DFT results

Crystal, Space group, Case, Functional, Remark, Result
WMoS4, No. 187, uniaxial strain ε = +3% along [11-20], GFN1-xTB (tight binding), doubtful: it relaxed to a cell whose proportions differ from the given one's by over 8%, strain energy per atom 7.398 meV atom⁻¹; uniaxial stress (tension positive) 4.423 GPa
InAgCu2, No. 164, -, DFT (LDA), -, calculated band gap 0.00 eV
ZrSn3S8, R-3m, -, PET-OMat-S+D3(BJ) (machine-learned potential), -, minimum optical phonon frequency ω_min at the Γ point (imaginary modes negative) 10.07 1/cm
Ir2Pt2GeSi3, No. 6, -, DFT (r2SCAN), -, shortest bond length from Ir to its first coordination sphere 2.390 Å; longest Ir–neighbour distance in the first coordination sphere 3.080 Å
TiTaGe2, No. 25, -, MACE-MPA-0 (machine-learned potential), -, minimum optical phonon frequency ω_min at the Γ point (imaginary modes negative) 65.93 1/cm
HfTi3Si4, No. 59, -, DFT-PBE, -, "near-Fermi-level density of states (DOS, window half-width ≈ 0.4 eV) 0.569 states/eV per atom"
Zr3HfO8, No. 115, "(001)-plane biaxial strain: +2%, cell clamped out of plane", DFT-PBEsol, -, electron effective mass 0.79 m_0
Be12Co, No. 139, "(001)-plane biaxial strain: -1.5%, cell clamped out of plane", DFT-PBE, -, "near-Fermi-level density of states (DOS, window half-width ≈ 0.4 eV) 0.165 states/eV per atom"
cubic Rb2S, -, -, DFT-PBE, without LO-TO splitting, highest phonon wavenumber at q = 0 (without LO–TO splitting) 138 1/cm
HfW2TiO8, Cmm2, +0.75% biaxial strain in the (001) plane, PET-OMAD-S (machine-learned potential), -, strain energy per atom 1.390 meV atom⁻¹; average in-plane stress (tensile positive) 2.549 GPa
WNbO4, No. 187, -, PBE+D3(BJ), -, mean atomic volume 11.9 Å^3/atom
WMoO4, No. 8, under an applied pressure of 1.5 GPa, PBE+D3(BJ), -, a-axis lattice constant 9.888 Å; cell parameter along the b axis 2.819 Å; length of lattice vector c 4.884 Å; crystal density 8.502 g/cm^3; mean NN distance 2.033 Å; shortest bond length from Mo to its first coordination sphere 2.042 Å